DFT results

Compound  Space group  Case  Functional  Calculated band-gap energy [eV]
Mg6SnO8  Fm-3m  +0.75% biaxial strain in the (001) plane  HSE06 hybrid DFT  5.50
SrZnGeSe4  Ama2  -  GLLB-SC  2.70
YTaPb  P4/nmm  -  HSE06 hybrid DFT  0.00
IrPtNi2Al4  I4mm  -1.5% uniaxial strain along [110]  HSE12s+SOC  0.00